hybrid DFT (HSE06) run on TiGeO4 (space group No. 82), (001) biaxial strain, ε = -0.75% finished: calculated band gap = 6.14 eV
DFT (PBEsol) run on C3GeSi10 (space group No. 160) finished: volume = 15.6 Å³/atom
DFT (PBEsol) run on BaSe2Mo2O11 (space group No. 36), (010) in-plane biaxial strain of +2.25%, no out-of-plane cell relaxation finished: conduction-band effective mass = 2.34 m0
mBEEF run on Rb4ZrTiBi4 (space group I222) finished: calculated band gap = 0.37 eV